interstitial H atom in the vicinity of the a-HfO2/a-In2O3 interface, 0.5 Å into the amorphous HfO2 from interface 2, bonded to 1 O at charge +1, bonded to 2 In at charge -1 by r2SCAN meta-GGA (remark: one site in one model; one charge is only metastable; its depth differs with its charge; the same calculation in HSE06 missed its lab check) => transition level above valence band of amorphous In2O3 (+1/0) 4.47 eV, transition level above valence band of amorphous In2O3 (+1/-1) 2.62 eV